crystal; space group; system; method; remark; substitutional energy [eV]
HfZrSn2Se8; P-3m1; I substituting for Se (site 2 of 4), 1 in 24; r²SCAN+D3(BJ); doubtful; 0.20
Ti₅Ge₃; P6₃/mcm; vanadium at the Ti position (8-fold site), on 1 of 20 sublattice sites; HSE; -; 0.15
åkermanite (MgCa₂Si₂O₇); -; point defect Au_Mg, on 1 of 4 sublattice sites; r²SCAN; -; 8.00
TlFe₂Se₂; I4/mmm; point defect Zn_Fe, on 1 of 10 sublattice sites; r²SCAN; doubtful: the cells may differ in a second way, such as a distortion that only some of them made, so their differences needn't come from the stated change; -0.99
tetragonal TiSrO₃; -; point defect Pb_Sr, on 1 of 8 sublattice sites; HSE; doubtful: it includes the strain energy of another functional's geometry; 4.71
In₃Pt₂; P3̄m1; point defect Au_In (11-fold site), on 1 of 18 sublattice sites; HSE; doubtful; 0.77
Nb5Si3; P63/mcm; Pt substituting for Si, 1 in 12; OFR2; doubtful: it includes the strain energy of another functional's geometry; 0.54
orthorhombic TiLaO₃; Pnma; point defect P_O (4-fold site), on 1 of 24 sublattice sites; HSE; doubtful: it includes the strain energy of another functional's geometry; 4.78
Nb₂TaN₃; Imm2; point defect O_N (site 4 of 4), on 1 of 12 sublattice sites; HSE; doubtful: it includes the strain energy of another functional's geometry; -0.65
MgAu5Ag2; C2/m; Zn substituting for Mg, 1 in 4; vdW-DF; doubtful: it includes the strain energy of another functional's geometry; 1.19
Ti₄CP₂N; P3̄m1; point defect As_P, on 1 of 8 sublattice sites; GGA-PBEsol; -; 0.62
rhombohedral Bi₂Se₃; R3̄m; point defect Sc_Bi, on 1 of 14 sublattice sites; rev-vdW-DF2; doubtful: it includes the strain energy of another functional's geometry; -3.32
Bi₂CsBr₇; P1̄; point defect Sn_Bi (site 2 of 2), on 1 of 8 sublattice sites; HSE; -; 0.66
Rh₆SrSb₃As; P6̄m2; point defect Pt_Rh (11-fold site), on 1 of 18 sublattice sites; WC; doubtful: it includes the strain energy of another functional's geometry; 0.37
LiF₂H; R3̄m; point defect O_F, on 1 of 16 sublattice sites; r²SCAN; -; 4.25
AuMgCa₄; F4̄3m; point defect In_Mg, on 1 of 4 sublattice sites; BEEF-vdW; doubtful: it includes the strain energy of another functional's geometry; -0.74
GaIn₄ScN₆; P3; point defect Ge_In (site 1 of 2), on 1 of 12 sublattice sites; HSE; doubtful: it includes the strain energy of another functional's geometry; 0.12
Al₈Hf₃Sc; Cm; point defect Tl_Al (site 2 of 4), on 1 of 24 sublattice sites; optB88-vdW; doubtful: it includes the strain energy of another functional's geometry; 2.02
CdI2-type SiS₂; -; point defect Cu_Si, on 1 of 9 sublattice sites; r²SCAN+D3(BJ); -; 2.47
BaH₂O₇Br₂; C2/c; point defect Se_O (site 4 of 4), on 1 of 14 sublattice sites; DFT-LDA; doubtful: it includes the strain energy of another functional's geometry; 2.94
InRhLa₄; C2/c; point defect Cd_In, on 1 of 4 sublattice sites; GGA-PBEsol; -; 0.55
V3Sn; P4/mmm; In substituting for Sn, 1 in 8; GGA-PBEsol; -; 0.63
RhFrF₆; R3̄; point defect Cl_F, on 1 of 18 sublattice sites; SCAN+rVV10; doubtful: it includes the strain energy of another functional's geometry; 1.55
Mn₅Li₇O₁₂; P2/m; point defect Cr_Mn (site 1 of 3), on 1 of 10 sublattice sites; GGA-PBEsol; -; -0.67